## calcium fluoride (Fm-3m, No. 225)
DFT (PBE) results
mean electron effective mass: 0.56 electron masses